Calculated properties

TASK run on BaMg₂SeS₂ [Immm] finished: average electron effective mass = 0.43 mₑ
DFT (PBEsol) run on Y₃GaAl₂N₆ [P3m1] finished: average electron effective mass = 0.26 mₑ
mBEEF run on InGaAlSb3 [Cm] finished: average electron effective mass = 0.04 mₑ
r2SCAN+D3(BJ) run on BiGaO2S [P4mm] finished: average electron effective mass = 0.31 mₑ
DFT (r2SCAN) run on CsBeAs [P6̄m2] (remark: doubtful) finished: average electron effective mass = 0.35 mₑ
DFT (PBEsol) run on HgIn₂SnI₄ [C2/m] finished: average electron effective mass = 0.23 mₑ
DFT (r2SCAN) run on Ca₂BiSbO₆ [C2/m] finished: average electron effective mass = 0.56 mₑ
EV93 run on InGaAl₂Sb₄ [P4̄m2] (remark: doubtful) finished: average electron effective mass = 0.14 mₑ
TPSS run on SrCaNH [R3m] finished: average electron effective mass = 0.68 mₑ
DFT (r2SCAN) run on CaWSe2O2 [I41] finished: average electron effective mass = 0.80 mₑ
DFT (r2SCAN) run on In₂S₂Te [I4₁md] finished: average electron effective mass = 0.25 mₑ
DFT (PBEsol) run on Cd₃SnTe₄ [I4̄2m] finished: average electron effective mass = 0.24 mₑ
BLYP+D3 run on Rb₂Li₂OBr₂ [I4/mmm] finished: average electron effective mass = 0.38 mₑ
DFT (r2SCAN) run on KGaSi [P6̄m2] (remark: doubtful) finished: average electron effective mass = 0.50 mₑ
DFT (PBEsol) run on BaAgAuF₆ [C2] (remark: doubtful) finished: average electron effective mass = 2.14 mₑ
DFT (PBEsol) run on PbZn₃Se₂Te₂ [Pm] (remark: doubtful) finished: average electron effective mass = 0.17 mₑ
mTASK run on NbOsP [F4̄3m] finished: average electron effective mass = 0.28 mₑ
DFT (PBEsol) run on Be2HF3 [C2] finished: average electron effective mass = 2.88 mₑ
EV93 run on HfSiC₂ [P6₃mc] finished: average electron effective mass = 0.36 mₑ
r2SCAN+D3(BJ)-ATM run on Sr2YAgF8 [I4/mmm] finished: average electron effective mass = 0.60 mₑ
LDA (VWN) run on cubic perovskite CsHgF₃ [Pm3̄m] finished: average electron effective mass = 0.31 mₑ
r2SCAN+rVV10 run on MgMoO₄ (magnesium molybdate) [C2/c] finished: average electron effective mass = 2.54 mₑ
DFT (PBEsol) run on GaBP₂ [P4̄m2] (remark: doubtful: the gap is so narrow that the bands may be inverted) finished: average electron effective mass = 0.25 mₑ
LMBJ run on SrPbS₂O₈ [P3̄m1] (remark: doubtful) finished: average electron effective mass = 2.24 mₑ
optB88-vdW run on SrAg2Se2 [P-3m1] finished: average electron effective mass = 0.10 mₑ
hybrid DFT (HSE06) run on KAcSnPbSe₄ [I4̄m2] finished: average electron effective mass = 0.15 mₑ
DFT (PBEsol) run on CsRbZn2P2 [P-3m1] finished: average electron effective mass = 0.36 mₑ
DFT (r2SCAN) run on Cs₂AgBiBr₆ (cesium silver bismuth bromide) [Fm3̄m], at 2 GPa finished: average electron effective mass = 0.29 mₑ
TPSS run on Ge₅S₂Te₃ [Cm] finished: average electron effective mass = 0.21 mₑ
DFT (r2SCAN) run on Y₂NbVO₈ [I4̄] (remark: doubtful) finished: average electron effective mass = 3.48 mₑ
DFT (PBEsol) run on CaInAlTe₄ [P4/nbm] finished: average electron effective mass = 0.18 mₑ
DFT (PBEsol) run on NaGeCl₃ [R3c] (remark: doubtful) finished: average electron effective mass = 0.81 mₑ